Calculated properties

Within GGA-PBEsol, the YMnFeSi2(100) surface in I-4m2 (film 7.7 angstroms in thickness) is found to have an electron work function of 4.22 eV. Within DFT-LDA, a phosphorus-for-sulfur substitution (P_S) in Cu2B2SSe3 in C2 (1 in every 4 substituted) (remark: doubtful) is found to have a net spin magnetisation per cell of 0.073 Bohr magnetons and a highest spin moment of any atom of 0.019 Bohr magnetons. Within GGA-PBEsol, Chevrel-phase Mo6TlS8 is found to have an electronic DOS in a window of about ±0.4 eV centered on the Fermi energy of 0.610 states/eV per atom. A boron-for-silicon substitution (B_Si) in silicon ditelluride in C2/c (1 in every 12 substituted) was studied in DFT-LDA, where its calculated occupied-unoccupied gap equals 0.000 eV. SnGeSe2S2 in P1 was studied in SevenNet-l3i5+D3(BJ) (machine-learned potential), where its mean atomic volume equals 26.3 A^3/atom. Within N12, a 2D slab of ScSbSe2Te in Cm (2-layer slab) (remark: doubtful: the gap is so narrow that the bands may be crossed or inverted) is found to have a calculated min. direct gap of 0.141 eV. The (010) surface of Ga2AlP3 in Cc (11.6 Å film) was studied in HSEsol, where its calculated VBM–CBM gap equals 1.81 eV. Within PET-OMAD-S (machine-learned potential), Bi8Se5S in C2/m (remark: doubtful: it includes the strain energy of another functional's geometry) is found to have a heat of formation of -0.27 eV atom⁻¹. Within HISS, cinnabar-type cadmium telluride is found to have a calculated maximum bandgap in the neighbourhood of the Fermi energy of 1.302 eV and a calculated occupied-unoccupied gap of 1.302 eV. As measured, CdTe (F-43m) has a band gap of 1.45 eV (bulk). Within r2SCAN+D3(BJ)-ATM, the (110) surface of Sr3CaS4 in P4/mmm (14.7 Å film) is found to have a CBM depth below vacuum of 1.89 eV. Pd5Au2Sb in I4/mmm was studied in GGA-PBEsol, where its B0 equals 185 GPa. A (001) film of AuAg4 (about 10 Å thick ({100} on the underlying cubic axes), with Li for the outermost Ag) was studied in r²SCAN, where its electron work function equals 2.87 eV. Sr2MnReSi2 in P-4m2 was studied in GGA-PBEsol, where its B0 equals 25 GPa. Within HSE, a manganese-for-tungsten substitution (Mn_W) in WAl5 in P6322 (1 in every 6 substituted) is found to have an electronic DOS in a window of about ±0.4 eV centered on the Fermi energy of 0.171 states/eV per atom. the ZrTiAs2(11-20) surface in R3m (film 5.5 angstroms in thickness) was studied in r²SCAN, where its mean NN distance equals 2.542 Å, its film thickness t from the outermost nuclear positions equals 4.241 Å and its smallest interatomic separation equals 2.457 Å. The (10-10) surface of FeCoSi in P-62m (5.1 Å film) was studied in HSE, where its calculated VBM–CBM gap equals 0.00 eV.